DFT results

Calculations on BaCaPd2 [Amm2] with DFT-r2SCAN yield an interband contribution to ε_2 at 3 eV of 9.0 and an interband contribution to ε_2 at 5 eV of 5.0. Calculations on BiZrS2 [R-3m] with DFT-r2SCAN yield an interband contribution to ε_2 at 3 eV of 6.3 and an interband contribution to ε_2 at 5 eV of 6.7. With DFT-r2SCAN, we obtain for MgZr5N6 [C2/m, no. 12] an interband contribution to ε_2 at 0.5 eV of 4.6, an interband contribution to ε_2 at 0.75 eV of 22, an interband contribution to ε_2 at 1 eV of 46, an interband contribution to ε_2 at 1.25 eV of 24, an interband contribution to ε_2 at 1.5 eV of 9.4 and an interband contribution to ε_2 at 2 eV of 2.9. With DFT-r2SCAN, we obtain for Ba2Ca [R-3m, no. 166] an interband contribution to ε_2 at 0.5 eV of 35, an interband contribution to ε_2 at 0.75 eV of 34, an interband contribution to ε_2 at 1 eV of 24, an interband contribution to ε_2 at 1.25 eV of 22, an interband contribution to ε_2 at 1.5 eV of 18 and an interband contribution to ε_2 at 2 eV of 9.1. Calculations on CaCoGa4 [Pmma, no. 51] with DFT-r2SCAN yield an interband contribution to ε_2 at 3 eV of 19 and an interband contribution to ε_2 at 5 eV of 9.0. Calculations on SrZrP2 [R-3m, no. 166] with DFT-r2SCAN yield an interband contribution to ε_2 at 3 eV of 4.9 and an interband contribution to ε_2 at 5 eV of 9.7. With DFT-r2SCAN, we obtain for PrPt4In [F-43m, no. 216] an interband contribution to ε_2 at 0.5 eV of 52, an interband contribution to ε_2 at 0.75 eV of 59, an interband contribution to ε_2 at 1 eV of 26, an interband contribution to ε_2 at 1.25 eV of 36, an interband contribution to ε_2 at 1.5 eV of 23 and an interband contribution to ε_2 at 2 eV of 29. With DFT-r2SCAN, we obtain for Ba3O2F [Immm, no. 71] an interband contribution to ε_2 at 0.5 eV of 2.2, an interband contribution to ε_2 at 0.75 eV of 0.86, an interband contribution to ε_2 at 1 eV of 0.53, an interband contribution to ε_2 at 1.25 eV of 0.41, an interband contribution to ε_2 at 1.5 eV of 0.30 and an interband contribution to ε_2 at 2 eV of 0.10. With DFT-r2SCAN, we obtain for Sc2CrRu3 [P6_3/mmc, no. 194] an interband contribution to ε_2 at 0.5 eV of 104, an interband contribution to ε_2 at 0.75 eV of 66, an interband contribution to ε_2 at 1 eV of 57, an interband contribution to ε_2 at 1.25 eV of 53, an interband contribution to ε_2 at 1.5 eV of 44 and an interband contribution to ε_2 at 2 eV of 31. Calculations on Ti3Se3S [P6_3/m, no. 176] with DFT-r2SCAN yield an interband contribution to ε_2 at 3 eV of 5.8 and an interband contribution to ε_2 at 5 eV of 7.4. With DFT-r2SCAN, we obtain for PaBe13 [Fm-3c, no. 226] an interband contribution to ε_2 at 0.5 eV of 70, an interband contribution to ε_2 at 0.75 eV of 50, an interband contribution to ε_2 at 1 eV of 41, an interband contribution to ε_2 at 1.25 eV of 20, an interband contribution to ε_2 at 1.5 eV of 15 and an interband contribution to ε_2 at 2 eV of 22. With DFT-r2SCAN, we obtain for Hf2NbGa [P4/mmm, no. 123] an interband contribution to ε_2 at 3 eV of 18 and an interband contribution to ε_2 at 5 eV of 12. Calculations on HfTaC [P3m1, no. 156] with DFT-r2SCAN yield an interband contribution to ε_2 at 0.5 eV of 8.2, an interband contribution to ε_2 at 0.75 eV of 16, an interband contribution to ε_2 at 1 eV of 18, an interband contribution to ε_2 at 1.25 eV of 19, an interband contribution to ε_2 at 1.5 eV of 15 and an interband contribution to ε_2 at 2 eV of 16. Calculations on MnGa4 [Im-3m, no. 229] with DFT-r2SCAN yield an interband contribution to ε_2 at 0.5 eV of 20, an interband contribution to ε_2 at 0.75 eV of 5.7, an interband contribution to ε_2 at 1 eV of 4.3, an interband contribution to ε_2 at 1.25 eV of 8.7, an interband contribution to ε_2 at 1.5 eV of 19 and an interband contribution to ε_2 at 2 eV of 15. With r2SCAN+rVV10, we obtain for Y8Te4Se3S [R-3m] an interband contribution to ε_2 at 3 eV of 3.6 and an interband contribution to ε_2 at 5 eV of 7.7. Calculations on Sc2NiCu [P4/mmm, no. 123] with DFT-r2SCAN yield an interband contribution to ε_2 at 3 eV of 8.4 and an interband contribution to ε_2 at 5 eV of 7.5. Calculations on Pt2GeSi2 [P2_1/m, no. 11] with DFT-r2SCAN yield an interband contribution to ε_2 at 0.5 eV of 40, an interband contribution to ε_2 at 0.75 eV of 34, an interband contribution to ε_2 at 1 eV of 35, an interband contribution to ε_2 at 1.25 eV of 30, an interband contribution to ε_2 at 1.5 eV of 24 and an interband contribution to ε_2 at 2 eV of 19. Calculations on Sr2NiCuAl4 [Amm2, no. 38] with DFT-r2SCAN yield an interband contribution to ε_2 at 3 eV of 12 and an interband contribution to ε_2 at 5 eV of 5.2. Calculations on AgMg2GeTe4 [I-42m, no. 121] with r2SCAN+rVV10 yield an interband contribution to ε_2 at 3 eV of 2.9 and an interband contribution to ε_2 at 5 eV of 10. Calculations on ScPt2Ge [Cmcm, no. 63] with DFT-r2SCAN yield an interband contribution to ε_2 at 3 eV of 16 and an interband contribution to ε_2 at 5 eV of 9.9. With DFT-r2SCAN, we obtain for La2Ni2Al3 [C2/m, no. 12] an interband contribution to ε_2 at 3 eV of 12 and an interband contribution to ε_2 at 5 eV of 7.4. With DFT-r2SCAN, we obtain for BaGe [I4_1/amd, no. 141] an interband contribution to ε_2 at 3 eV of 13 and an interband contribution to ε_2 at 5 eV of 5.4. Calculations on NiAuSn [Pnma, no. 62] with DFT-r2SCAN yield an interband contribution to ε_2 at 0.5 eV of 70, an interband contribution to ε_2 at 0.75 eV of 42, an interband contribution to ε_2 at 1 eV of 33, an interband contribution to ε_2 at 1.25 eV of 23, an interband contribution to ε_2 at 1.5 eV of 22 and an interband contribution to ε_2 at 2 eV of 17. With DFT-r2SCAN, we obtain for PtCuIn4 [P4/mmm, no. 123] an interband contribution to ε_2 at 0.5 eV of 64, an interband contribution to ε_2 at 0.75 eV of 42, an interband contribution to ε_2 at 1 eV of 27, an interband contribution to ε_2 at 1.25 eV of 17, an interband contribution to ε_2 at 1.5 eV of 13 and an interband contribution to ε_2 at 2 eV of 15.